PbFCl-type YOCl (100) surface, 3.9 Å film | PBE | surface energy 0.3 J/m²
monoclinic Al₂Ga₂P₂AsSb (010) surface (space group Cm), 10.0 Å film | CHGNet 0.3.0+D3(BJ) (machine-learned potential) | surface energy 0.6 J/m²
monoclinic Ag₄GeCS₆ (010) surface (space group Cm), 17.7 Å film | r2SCAN (remark: doubtful: it includes the strain energy of another functional's geometry) | surface energy 0.1 J/m²
hexagonal WN₂ (112̄0) surface (space group P6₃/mmc), 5.8 Å film | PET-OMat-S (machine-learned potential) | surface energy 3.2 J/m²
tetragonal Ru₂Pt₂NiAl₅ (110) surface (space group P4mm), 6.5 Å film | PBEsol (remark: doubtful: it includes the strain energy of another functional's geometry) | surface energy 2.0 J/m²
monoclinic TiW (001) surface (space group P2₁/m), 15.4 Å film | r2SCAN | surface energy 2.5 J/m²
HfZrTi4N6 (space group C2/m), (100) surface, 9.2 Å film | r2SCAN (remark: doubtful: it includes the strain energy of another functional's geometry) | surface energy 3.0 J/m²
tetragonal Zn₅S₄Te (100) surface (space group I4̄m2), 5.8 Å film | LDA | surface energy 0.6 J/m²
hexagonal CdAg (112̄0) surface (space group P6̄m2), 7.5 Å film | PBEsol | surface energy 0.9 J/m²
orthorhombic ZrTi₃O₈ (010) surface (space group Cmmm), 10.0 Å film | rigid-ion Morse (force field) | surface energy 1.9 J/m²
rhombohedral Ca₂N (112̄0) surface (space group R3̄m), 7.2 Å film | PBE | surface energy 0.8 J/m²
zinc blende GaN (110) surface (space group F4̄3m), 11.1 Å film | PET-OMat-S (machine-learned potential) | surface energy 1.7 J/m²
NaBiS2 (space group R-3m), (11-20) surface, 6.1 Å film | PET-OMat-S (machine-learned potential) | surface energy 0.6 J/m²
CdZrCSe (space group P3m1), (11-20) surface, 8.0 Å film | LDA (remark: doubtful: it includes the strain energy of another functional's geometry) | surface energy 0.0 J/m²
gamma-MoC (space group P-6m2), (11-20) surface, 8.7 Å film | PBEsol | surface energy 3.8 J/m²
monoclinic IrPtGeSi (010) surface (space group P2₁/m), 3.7 Å film | PET-OMat-S (machine-learned potential) | surface energy 1.1 J/m²
cubic MnNiAlSi (110) surface (space group F4̄3m), 6.0 Å film | MACE-MPA-0 (machine-learned potential) | surface energy 1.2 J/m²
monoclinic Fe₄Co (100) surface (space group C2/m), 10.4 Å film | r2SCAN (remark: doubtful: it includes the strain energy of another functional's geometry) | surface energy 3.4 J/m²
chalcopyrite CuAlTe₂ (110) surface, 4.3 Å film | PBE | surface energy 0.3 J/m²
orthorhombic CoFe (001) surface (space group Imma), 15.9 Å film | r2SCAN (remark: doubtful: it includes the strain energy of another functional's geometry) | surface energy 2.5 J/m²
beta-Si₃N₄ (0001) surface, 7.3 Å film | LDA (remark: doubtful: it includes the strain energy of another functional's geometry) | surface energy 3.1 J/m² [measured: Si3N4 (phase not stated): mean surface energy 1.8 J/m² (clean powder surface)]
rhombohedral ScCdInO₄ (112̄0) surface (space group R3m), 5.2 Å film | MACE-MPA-0 (machine-learned potential) | surface energy 1.0 J/m²
monoclinic MgCd₃O₄ (010) surface (space group Cm), 8.9 Å film | PBE | surface energy 0.8 J/m²
AlN (112̄0) surface, 9.3 Å film | PBEsol | surface energy 2.4 J/m²